Task: estimate the DD-RSH-CAM result for V_{S} in vysotskite (palladium monosulfide) (remark: further charges may be stable).
Answer: E(+2/+1) - E_VBM 0.35 eV, E_CBM - E(+2/+1) 0.42 eV, E(+1/0) - E_VBM 0.58 eV and E_CBM - E(+1/0) 0.19 eV

Task: estimate the r2SCAN meta-GGA result for α-trilithium hexahydroaluminate(01-12) (top layer LiH2, then Li).
Answer: energy separation of unfilled surface states below the conduction-band bottom 0.17 eV and mean tensile surface stress (τ_11 + τ_22)/2 -0.3 N/m

Task: estimate the r2SCAN meta-GGA result for B1 Co4 Y1(10-11) in P6/mmm, No. 191 (top layer half a layer of Y, then Co).
Answer: mean tensile surface stress (τ_11 + τ_22)/2 0.9 N/m

Q: What does r²SCAN+rVV10 give for Ge1 O3 Sn1(1 0 0) in P21/c, No. 14 (top layer O, then Ge)?
A: The outward relaxation of surface O atoms relative to the slab center is -0.01 angstrom.